DFT results

Task: estimate the PBE result for rhombohedral In3Au3GaSb [R3m, rhombohedral].
Answer: crystal density 9.793 g/cm3, average nearest-neighbor distance 2.840 Å, lattice parameter a 4.303 Å, lattice parameter c 35.75 Å and first-shell ⟨d⟩ at the In site 3.472 Å

Task: estimate the r2SCAN result for rhombohedral SrSc2B2O7 [R32, rhombohedral].
Answer: crystal density 2.591 g/cm3, average nearest-neighbor distance 1.605 Å, lattice parameter a 5.136 Å, lattice parameter c 26.19 Å and ⟨d_NN⟩ (Sr site, 6-fold coordination) 2.554 Å

Task: estimate the PBE result for CaAl2HfO6 [Imm2].
Answer: crystal density 5.972 g/cm3, average nearest-neighbor distance 1.954 Å, lattice parameter a 5.276 Å, cell parameter along the b axis 7.509 Å, lattice parameter c 5.173 Å and first-shell ⟨d⟩ at the Ca site 2.199 Å

Task: estimate the r2SCAN result for monoclinic Al6N5As [Cm, monoclinic].
Answer: crystal density 3.527 g/cm3, average nearest-neighbor distance 1.934 Å, lattice parameter a 12.01 Å, cell parameter along the b axis 3.241 Å, lattice parameter c 7.670 Å and ∠(a, c) of the conventional cell 104.6 deg